Simulation summary

We ran r2SCAN+rVV10 on the band of the Si-O stretch of OH bonded to Si (mixed with the motion of the slab's own bonds; the higher in wavenumber of 2 such; 3 modes per cell) at the reacting site after the step O-MoCl4* + BEt3 → O-MoEtCl3* + BEt2Cl (earlier: MoCl5 binds at O-H and loses Cl as HCl) on (101) surface of α-cristobalite SiO₂ with 4.9 Q³ silanols/nm² (computational cell 1.6 nm² in area) (remark: the product may have lower forms) and found that its ⟨d⟩ of the stretching bonds is 1.620 Å, its Cartesian force constant of the bonded pair projected onto the bond axis is 27.7 eV/Å² and its weight of the assigned motion in the band is 65 %.